At the HSE06 level, Co$_4$CuAl$_5$ [P4/mmm, #123] shows a calculated band gap of 0.00 eV. At the HSE06 level, a (110) thin film of HfPtNiIn (about 9 Å thick, with Cd for the outermost In) shows a calculated band gap of 0.00 eV. At the HSE06 level, RhCo$_8$(1 0 0) surface [I4/mmm, #139] (11.2 Å film) shows a calculated band gap of 0.00 eV. According to HSE06, Sc4TeSe5 [C2] has a calculated band gap of 1.75 eV.